{"compound": "Cd4Te3S", "space_group": "P3m1", "method": "HSE06 with spin-orbit coupling where it matters, averaged at 300 K, over all directions", "mean hole mass in HSE06 [mₑ]": 0.35}
{"compound": "ZnInAsTe", "space_group": "R3m", "method": "HSE06 with spin-orbit coupling where it matters, averaged at 300 K, over all directions", "mean hole mass in HSE06 [mₑ]": 0.48}
{"compound": "AgOF", "space_group": "P2₁/c", "system": "carriers: holes", "method": "HSE06 with spin-orbit coupling where it matters, averaged at 300 K, over all directions", "mean hole mass in HSE06 [mₑ]": 1.58}
{"compound": "CuAlSeS", "space_group": "I2₁2₁2₁", "method": "HSE06 with spin-orbit coupling where it matters, averaged at 300 K, over all directions", "mean hole mass in HSE06 [mₑ]": 1.11}
{"compound": "10H-ZnS", "space_group": "P63mc", "measured": "ZnS (phase not stated): hole mass 0.58 m_e (300 K, zincblende and wurtzite not distinguished)", "method": "HSE06 with spin-orbit coupling where it matters, averaged at 300 K, over all directions", "mean hole mass in HSE06 [mₑ]": 1.25}
{"compound": "PbZrO₃", "space_group": "Amm2", "method": "HSE06 with spin-orbit coupling where it matters, averaged at 300 K", "mean hole mass in HSE06 [mₑ]": 0.63}
{"compound": "BeGeAs₂", "space_group": "I4̄2d", "method": "HSE06 with spin-orbit coupling where it matters, averaged at 300 K, over all directions", "mean hole mass in HSE06 [mₑ]": 0.35}
{"compound": "Ag₂In₂TeS₃", "space_group": "C2", "method": "HSE06 with spin-orbit coupling where it matters, averaged at 300 K, over all directions", "mean hole mass in HSE06 [mₑ]": 0.76}